DFT results

PBEsol run on triclinic O₃S₃Si₂Sn (P1, No. 1) finished: average S nearest-neighbor distance = 2.134 Å
r2SCAN run on Ba2GeSe2S2 (P21/m) finished: average S nearest-neighbor distance = 2.223 Å